Formula; Space group; Method; Remark; me* [m_0]
hexagonal SnHgSeTe; P6_3mc; rVV10; doubtful: the gap is so narrow that the bands may be inverted; 0.30
BaAg2Te2; P-3m1; r2SCAN meta-GGA; -; 0.14
monoclinic lanthanum gallium selenide LaGaSe2; Pm; DFT (PBEsol); -; 0.46
hexagonal sodium lithium antimonide Na2LiSb; P6_3/mmc; r2SCAN meta-GGA; -; 0.16
orthorhombic Zn5SeTe4; Imm2; DFT (PBEsol); -; 0.08
orthorhombic Au2SiS3; Cmc2_1; r2SCAN meta-GGA; -; 0.51
monoclinic potassium palladium platinum sulfide K4PdPtS4; Cm; r2SCAN meta-GGA; -; 0.96
rhombohedral cadmium mercury zinc sulfide CdHg3ZnS5; R3m; r2SCAN meta-GGA; -; 0.06